Compound; Symmetry; Case; Theory; Result
cubic Fe1 Ru1; Pm-3m, no. 221; -; PW91; K0 224 GPa
MoO3; -; sheet, +0.5% biaxial strain in its plane; PET-MAD-S 1.6 (machine-learned potential); "strain-induced change in total energy 0.414 meV atom⁻¹; average in-plane stress σ2D (+ tensile, − compressive) 0.731 N/m"